DFT results

PBE+D3(BJ) predicts that tetragonal RbPb2I5 (I4/mcm) (under 6 GPa) has a calculated bandgap energy of 1.58 eV. vdW-DF-cx predicts that Ag2AuSn (P3m1) (+1.5% biaxial strain in the (0001) plane, other dimensions held) has a calculated bandgap energy of 0.00 eV.